Calculated properties

Calculations on monoclinic AsGa3SeTe2 (No. 8) with r²SCAN+rVV10 and r²SCAN yield a frequency of the most intense Raman mode of 97 cm⁻¹, an area % of the strongest Raman peak of 26, a Raman efficiency (strongest line) of 5000 ×10⁻⁹ per cm per sr, a Raman scattering efficiency dS/dΩ summed over all modes of 19000 ×10⁻⁹ per cm per sr and a Tr(ε_∞)/3 of 9.51.
Calculations on orthorhombic molybdenum(VI) oxide (No. 33) with r²SCAN yield a frequency of the most intense Raman mode of 859 cm⁻¹, an area % of the strongest Raman peak of 51, a Raman efficiency (strongest line) of 5200 ×10⁻⁹ per cm per sr, a Raman scattering efficiency dS/dΩ summed over all modes of 10000 ×10⁻⁹ per cm per sr and a Tr(ε_∞)/3 of 5.30. Experiment gives MoO3 (Pnma) an electronic permittivity of 5.31.
Calculations on monoclinic MgNa4Se6Si2 (No. 5) with r²SCAN yield a frequency of the most intense Raman mode of 211 cm⁻¹, an area % of the strongest Raman peak of 54, a Raman efficiency (strongest line) of 650 ×10⁻⁹ per cm per sr, a Raman scattering efficiency dS/dΩ summed over all modes of 1200 ×10⁻⁹ per cm per sr and a Tr(ε_∞)/3 of 4.70.
With r²SCAN, we obtain for orthorhombic barium tetraborate (No. 31) a frequency of the most intense Raman mode of 259 cm⁻¹, an area % of the strongest Raman peak of 14, a Raman efficiency (strongest line) of 5.7 ×10⁻⁹ per cm per sr, a Raman scattering efficiency dS/dΩ summed over all modes of 40 ×10⁻⁹ per cm per sr and a Tr(ε_∞)/3 of 3.16.
With r²SCAN, we obtain for tetragonal N2SrTi (No. 129) a frequency of the most intense Raman mode of 824 cm⁻¹, an area % of the strongest Raman peak of 33, a Raman efficiency (strongest line) of 2000 ×10⁻⁹ per cm per sr, a Raman scattering efficiency dS/dΩ summed over all modes of 5900 ×10⁻⁹ per cm per sr and a Tr(ε_∞)/3 of 7.26.
Calculations on orthorhombic BaCa2N4W (No. 31) with r²SCAN yield a frequency of the most intense Raman mode of 431 cm⁻¹, an area % of the strongest Raman peak of 12, a Raman efficiency (strongest line) of 110 ×10⁻⁹ per cm per sr, a Raman scattering efficiency dS/dΩ summed over all modes of 930 ×10⁻⁹ per cm per sr and a Tr(ε_∞)/3 of 4.83.
With r²SCAN, we obtain for orthorhombic LaN4NbSr2 (No. 31) a frequency of the most intense Raman mode of 380 cm⁻¹, an area % of the strongest Raman peak of 11, a Raman efficiency (strongest line) of 210 ×10⁻⁹ per cm per sr, a Raman scattering efficiency dS/dΩ summed over all modes of 2000 ×10⁻⁹ per cm per sr and a Tr(ε_∞)/3 of 5.54.
Calculations on rhombohedral Bi2GeTe4 (No. 166) with r²SCAN+rVV10 and r²SCAN yield a frequency of the most intense Raman mode of 107 cm⁻¹, an area % of the strongest Raman peak of 44, a Raman efficiency (strongest line) of 450000 ×10⁻⁹ per cm per sr, a Raman scattering efficiency dS/dΩ summed over all modes of 1e+06 ×10⁻⁹ per cm per sr and a Tr(ε_∞)/3 of 29.39.
With r²SCAN, we obtain for orthorhombic AlLi3O5Si (No. 33) a frequency of the most intense Raman mode of 879 cm⁻¹, an area % of the strongest Raman peak of 11, a Raman efficiency (strongest line) of 6.7 ×10⁻⁹ per cm per sr, a Raman scattering efficiency dS/dΩ summed over all modes of 63 ×10⁻⁹ per cm per sr and a Tr(ε_∞)/3 of 2.60.
With r²SCAN, we obtain for cubic ordered GaAs0.875P0.125 (No. 216) a frequency of the most intense Raman mode of 267 cm⁻¹, an area % of the strongest Raman peak of 72, a Raman efficiency (strongest line) of 3000 ×10⁻⁹ per cm per sr, a Raman scattering efficiency dS/dΩ summed over all modes of 4200 ×10⁻⁹ per cm per sr and a Tr(ε_∞)/3 of 11.26. When GaAs0.875P0.125 (alloy, F-43m) is measured, the electronic permittivity is 10.46 (single crystal, 300 K, infrared optical measurement).
With r²SCAN, we obtain for CdBeS2 (Pmc21) a frequency of the most intense Raman mode of 294 cm⁻¹, an area % of the strongest Raman peak of 28, a Raman efficiency (strongest line) of 270 ×10⁻⁹ per cm per sr, a Raman scattering efficiency dS/dΩ summed over all modes of 980 ×10⁻⁹ per cm per sr and a Tr(ε_∞)/3 of 5.31.
With r²SCAN, we obtain for Rh2MnAl (Fm-3m) a frequency of the most intense Raman mode of 194 cm⁻¹.
Calculations on monoclinic C2H4AgN5O5 (No. 9) with r²SCAN+rVV10 and r²SCAN yield a frequency of the most intense Raman mode of 132 cm⁻¹, an area % of the strongest Raman peak of 9, a Raman efficiency (strongest line) of 81 ×10⁻⁹ per cm per sr, a Raman scattering efficiency dS/dΩ summed over all modes of 900 ×10⁻⁹ per cm per sr and a Tr(ε_∞)/3 of 2.88.
Calculations on orthorhombic C2LaNaO6 (No. 26) with r²SCAN yield a frequency of the most intense Raman mode of 251 cm⁻¹, an area % of the strongest Raman peak of 9, a Raman efficiency (strongest line) of 21 ×10⁻⁹ per cm per sr, a Raman scattering efficiency dS/dΩ summed over all modes of 220 ×10⁻⁹ per cm per sr and a Tr(ε_∞)/3 of 2.91.
With r²SCAN, we obtain for orthorhombic Ba5F2HfN4 (No. 38) a frequency of the most intense Raman mode of 139 cm⁻¹, an area % of the strongest Raman peak of 28, a Raman efficiency (strongest line) of 1600 ×10⁻⁹ per cm per sr, a Raman scattering efficiency dS/dΩ summed over all modes of 5700 ×10⁻⁹ per cm per sr and a Tr(ε_∞)/3 of 5.40.
With r²SCAN+rVV10 and r²SCAN, we obtain for MgGaAlTeSe3 (P1) a frequency of the most intense Raman mode of 121 cm⁻¹, an area % of the strongest Raman peak of 32, a Raman efficiency (strongest line) of 1400 ×10⁻⁹ per cm per sr, a Raman scattering efficiency dS/dΩ summed over all modes of 4300 ×10⁻⁹ per cm per sr and a Tr(ε_∞)/3 of 5.89.
With r²SCAN+rVV10 and r²SCAN, we obtain for CsSmGeS4 (P212121) a frequency of the most intense Raman mode of 378 cm⁻¹, an area % of the strongest Raman peak of 28, a Raman efficiency (strongest line) of 530 ×10⁻⁹ per cm per sr, a Raman scattering efficiency dS/dΩ summed over all modes of 1900 ×10⁻⁹ per cm per sr and a Tr(ε_∞)/3 of 4.52.
With r²SCAN, we obtain for orthorhombic Na2PdSe2 (No. 36) a frequency of the most intense Raman mode of 190 cm⁻¹, an area % of the strongest Raman peak of 24, a Raman efficiency (strongest line) of 2200 ×10⁻⁹ per cm per sr, a Raman scattering efficiency dS/dΩ summed over all modes of 9300 ×10⁻⁹ per cm per sr and a Tr(ε_∞)/3 of 7.27.
With r²SCAN, we obtain for triclinic Ca5Ge3O11 (No. 2) a frequency of the most intense Raman mode of 764 cm⁻¹, an area % of the strongest Raman peak of 19, a Raman efficiency (strongest line) of 55 ×10⁻⁹ per cm per sr, a Raman scattering efficiency dS/dΩ summed over all modes of 280 ×10⁻⁹ per cm per sr and a Tr(ε_∞)/3 of 3.16.
Calculations on cubic BeTe4Zn3 (No. 215) with r²SCAN+rVV10 and r²SCAN yield a frequency of the most intense Raman mode of 72 cm⁻¹, an area % of the strongest Raman peak of 62, a Raman efficiency (strongest line) of 870 ×10⁻⁹ per cm per sr, a Raman scattering efficiency dS/dΩ summed over all modes of 1400 ×10⁻⁹ per cm per sr and a Tr(ε_∞)/3 of 7.58.
Calculations on orthorhombic perovskite calcium titanium oxide with r²SCAN yield a frequency of the most intense Raman mode of 253 cm⁻¹, an area % of the strongest Raman peak of 17, a Raman efficiency (strongest line) of 89 ×10⁻⁹ per cm per sr, a Raman scattering efficiency dS/dΩ summed over all modes of 530 ×10⁻⁹ per cm per sr and a Tr(ε_∞)/3 of 5.64. In the lab, CaTiO3 (Pnma) shows an electronic permittivity of 6 (300 K).
Calculations on tetragonal NiRuSb2Ti2 (No. 122) with r²SCAN yield a frequency of the most intense Raman mode of 244 cm⁻¹, an area % of the strongest Raman peak of 36, a Raman efficiency (strongest line) of 6100 ×10⁻⁹ per cm per sr, a Raman scattering efficiency dS/dΩ summed over all modes of 17000 ×10⁻⁹ per cm per sr and a Tr(ε_∞)/3 of 19.72.
Calculations on trigonal F6GaInSn (No. 156) with r²SCAN+rVV10 and r²SCAN yield a frequency of the most intense Raman mode of 370 cm⁻¹, an area % of the strongest Raman peak of 29, a Raman efficiency (strongest line) of 65 ×10⁻⁹ per cm per sr, a Raman scattering efficiency dS/dΩ summed over all modes of 220 ×10⁻⁹ per cm per sr and a Tr(ε_∞)/3 of 3.16.
Calculations on ZnWO4 (P2/c) with r²SCAN yield a frequency of the most intense Raman mode of 901 cm⁻¹, an area % of the strongest Raman peak of 42, a Raman efficiency (strongest line) of 990 ×10⁻⁹ per cm per sr, a Raman scattering efficiency dS/dΩ summed over all modes of 2300 ×10⁻⁹ per cm per sr and a Tr(ε_∞)/3 of 4.90.